r²SCAN gives AgNi2AlO4 (space group I-42m) (+2.4% biaxial strain in the (110) plane, other dimensions held) a total magnetic moment per atom of 0.5 Bohr magnetons per atom.
PBEsol gives Ni2TiTaGe4 (space group P4mm) (under an applied pressure of 10 GPa) a total magnetic moment per atom of 0.0 Bohr magnetons per atom.
GAM gives MoMn2 (space group Fmmm) (remark: doubtful) a total magnetic moment per atom of 1.8 Bohr magnetons per atom.
SOGGA predicts that NiAgScMg (space group F-43m) (at the lattice parameters of MgScPdNi) has a total magnetic moment per atom of 0.0 Bohr magnetons per atom.